DFT results

Crystal; Case; Method; Remark; Result
(001) superlattice composed of the perovskites SrTiO₃ and SrZrO₃; 2 and 2 cation planes in turn, stress-free, space group Pmc21, pseudocubic axes a ≤ b; PBEsol on r²SCAN+rVV10 geometries; not checked against measurements; "site-averaged aa component of the Sr Born effective charge tensor 2.53 e; average Z*_bb(Sr) 2.53 e; ⟨Z*_cc⟩ of Sr 2.53 e; site-averaged aa component of the Ti Born effective charge tensor 5.73 e; average Z*_bb(Ti) 5.73 e; ⟨Z*_cc⟩ of Ti 6.03 e"
La/Sc co-substituted Sr₄Ti₃O₁₀ (Ruddlesden-Popper phase, 1 La replacing Sr and 1 Sc replacing Ti in 2 f.u.); lowest arrangement found, stress-free, space group P1, the ideal Ruddlesden-Popper cell's axes a ≤ b; PBEsol on r²SCAN+rVV10 geometries; "not checked against measurements; the Ruddlesden-Popper cell can't hold tilts that may lower it"; "site-averaged aa component of the Sr Born effective charge tensor 2.46 e; average Z*_bb(Sr) 2.43 e; ⟨Z*_cc⟩ of Sr 2.74 e; site-averaged aa component of the La Born effective charge tensor 3.97 e; average Z*_bb(La) 4.45 e; ⟨Z*_cc⟩ of La 3.96 e"
Ruddlesden-Popper Sr4Ti3O10 with 2 Ba for Sr in 2 formula units; lowest arrangement found, stress-free, space group Cm, the ideal Ruddlesden-Popper cell's axes a ≤ b; PBEsol on r²SCAN+rVV10 geometries; not checked against measurements; "site-averaged aa component of the Sr Born effective charge tensor 2.43 e; average Z*_bb(Sr) 2.43 e; ⟨Z*_cc⟩ of Sr 2.83 e; site-averaged aa component of the Ba Born effective charge tensor 2.82 e; average Z*_bb(Ba) 2.82 e; ⟨Z*_cc⟩ of Ba 2.38 e"